Computed values

| crystal | space group | theory | volume per atom [Å^3/atom] |
|---|---|---|---|
| PdMgSrGe2 | I-4m2 | r2SCAN | 20.8 |
| AuCuLa10 | I4/mmm | HSE06 | 34.5 |
| Co2KAs2 | I4/mmm | SG4 | 18.6 |
| LN-type zinc metastannate | - | r2SCANh | 11.2 |
| NbZrCN | P21/m | PBEsol | 11.5 |
| Nb2ZrSi6 | C222 | PBEsol | 14.9 |
| Pt2SnSe6 | P-3m1 | HSE06+D3(BJ) | 21.0 |
| In4GaAsBi4 | Imm2 | PBEsol | 34.6 |